First-principles data

Within transition-state theory on optB88-vdW//r²SCAN+rVV10, the reaction O-H* + RuO4 → O-RuO3(OH)* at a full inhibitor layer of methanesulfonic acid (bound by MeSO3H + OH* → CH3SO3* + H2O; 3.4 per nm²) on amorphous SiO2 surface bearing 4.1 OH groups per nm² (A = 1.45 nm², P = 10 Pa) (remark: not checked against measurements; one patch of a glass that a learned potential made; the slab has a lower form; with estimated vibrations) is found to have a log10 of the surface reaction rate constant relative to the adsorbed state, k in s⁻¹, T = 250 °C of -6.1.